First-principles data

At the DFT (r2SCAN) level, LiZnPS4 (space group I-4) shows an electron effective mass for density of states calculations of 1.29 m0, a m*<sub>e</sub> along the lightest axis of 0.81 m0, an electron effective mass in the heaviest direction of 1.65 m0, a vertical energy gap from the conduction band edge to the next band up of 1.21 eV, a m*<sub>DOS</sub> of holes (r2SCAN) of 1.68 m0 and an effective hole mass m<sub>h</sub>* along the direction of smallest mass of 1.02 m0.